1. PdSrTl<sub>2</sub> (Cmcm), r²SCAN geometry, a < c < b setting: PBEsol mean Fermi velocity 6.45 ×10⁵ m/s
2. carrollite (Co<sub>2</sub>CuS<sub>4</sub>), cell and coordinates from the r²SCAN meta-GGA: PBEsol mean Fermi velocity 2.09 ×10⁵ m/s
3. Zr9Ni11 (I4/m), r2SCAN structure: LAK mean Fermi velocity 2.53 ×10⁵ m/s
4. Bi<sub>2</sub>Rh<sub>3</sub>S<sub>2</sub> (C2/m), DFT structure at the r2SCAN level, a axis longest and c shortest: HSE06 mean Fermi velocity 5.16 ×10⁵ m/s
5. BaGe<sub>2</sub>Mg<sub>2</sub> (I4/mmm), cell and coordinates from the r²SCAN meta-GGA: r2SCAN mean Fermi velocity 4.89 ×10⁵ m/s
6. Nb<sub>3</sub>Si<sub>2</sub> (P4/mbm), cell and coordinates from the r²SCAN meta-GGA: r2SCAN mean Fermi velocity 4.35 ×10⁵ m/s
7. C14 Cr<sub>2</sub>Ta, cell and coordinates from the r²SCAN meta-GGA: r2SCAN mean Fermi velocity 2.83 ×10⁵ m/s
8. BLi<sub>2</sub>Pd<sub>3</sub> (P4<sub>3</sub>32), cell and coordinates from the r²SCAN meta-GGA: r2SCAN mean Fermi velocity 3.67 ×10⁵ m/s
9. Pu2C3-type C<sub>3</sub>Y<sub>2</sub>, cell and coordinates from the r²SCAN meta-GGA: r²SCAN with spin–orbit coupling mean Fermi velocity 2.08 ×10⁵ m/s
10. NiPdTe (Pnma), r2SCAN structure, axes b < c < a: r2SCAN mean Fermi velocity 4.49 ×10⁵ m/s
11. tetragonal Ge<sub>2</sub>LaPt<sub>2</sub>, cell and coordinates from the r²SCAN meta-GGA: HSE06 mean Fermi velocity 6.90 ×10⁵ m/s
12. B<sub>6</sub>Os<sub>8</sub>Y<sub>3</sub> (Fmmm), structure optimized with r2SCAN, axes chosen so that c > b > a: PBEsol mean Fermi velocity 2.85 ×10⁵ m/s
13. O<sub>6</sub>Re<sub>2</sub>Sc (P2<sub>1</sub>/c), r²SCAN geometry, b < c < a setting: HSE06 mean Fermi velocity 3.24 ×10⁵ m/s
14. BaGe<sub>3</sub> (P6<sub>3</sub>/mmc), cell and coordinates from the r²SCAN meta-GGA: LAK mean Fermi velocity 12.0 ×10⁵ m/s
15. C11b Ni<sub>2</sub>Ta, cell and coordinates from the r²SCAN meta-GGA: LAK (remark: the lattice has imaginary phonons at 295 K in one or more functionals) mean Fermi velocity 5.00 ×10⁵ m/s
16. Ir<sub>7</sub>La<sub>2</sub> (R-3m), cell and coordinates from the r²SCAN meta-GGA: LAK mean Fermi velocity 2.92 ×10⁵ m/s
17. GePtZr (Pnma), r2SCAN cell and atomic positions, with c > a > b: r²SCAN with spin–orbit coupling (remark: its Fermi surface is small, so slight doping could change this greatly) mean Fermi velocity 3.02 ×10⁵ m/s
18. ZrSi2-type Ge<sub>2</sub>Lu, r2SCAN-relaxed structure, c < a < b: PBEsol mean Fermi velocity 8.37 ×10⁵ m/s
19. LaPt4Ge12 (Im-3), r2SCAN structure: r2SCAN mean Fermi velocity 4.50 ×10⁵ m/s
20. BaNb<sub>4</sub>O<sub>6</sub> (P4/mmm), cell and coordinates from the r²SCAN meta-GGA: r2SCAN mean Fermi velocity 5.29 ×10⁵ m/s
21. CGaY<sub>3</sub> (Pm-3m), cell and coordinates from the r²SCAN meta-GGA: HSE06 (remark: its Fermi surface is small, so slight doping could change this greatly) mean Fermi velocity 3.27 ×10⁵ m/s
22. AlHfPt (P-62m), cell and coordinates from the r²SCAN meta-GGA: r2SCAN mean Fermi velocity 3.99 ×10⁵ m/s
23. B<sub>2</sub>Mo<sub>2</sub>Ta (P4/mbm), cell and coordinates from the r²SCAN meta-GGA: r²SCAN with spin–orbit coupling mean Fermi velocity 5.30 ×10⁵ m/s
24. Mg2Au (Pnma), r2SCAN structure, axes b < a < c: r²SCAN with spin–orbit coupling mean Fermi velocity 10.2 ×10⁵ m/s
25. Sc3Ni4Si4 (Immm), r2SCAN structure, axes a < b < c: r2SCAN mean Fermi velocity 3.48 ×10⁵ m/s
26. Ga<sub>2</sub>Y (P6/mmm), cell and coordinates from the r²SCAN meta-GGA: LAK (remark: the lattice has imaginary phonons at 295 K in one or more functionals) mean Fermi velocity 7.50 ×10⁵ m/s
27. Pb<sub>2</sub>Rh (I4/mcm), cell and coordinates from the r²SCAN meta-GGA: PBEsol mean Fermi velocity 6.05 ×10⁵ m/s
28. B<sub>2</sub>Ir<sub>2</sub>Zn (I4/mmm), cell and coordinates from the r²SCAN meta-GGA: LAK mean Fermi velocity 6.38 ×10⁵ m/s
29. LaNi2In (Pmma), r2SCAN structure, axes b < a < c: PBEsol mean Fermi velocity 4.42 ×10⁵ m/s
30. D019 WIr3 (P63/mmc), r2SCAN structure: r2SCAN mean Fermi velocity 5.43 ×10⁵ m/s
31. Os<sub>2</sub>P<sub>2</sub>Sr (I4/mmm), cell and coordinates from the r²SCAN meta-GGA: r2SCAN mean Fermi velocity 5.55 ×10⁵ m/s
32. C36 TiCr2 (P63/mmc), r2SCAN structure: PBEsol mean Fermi velocity 3.42 ×10⁵ m/s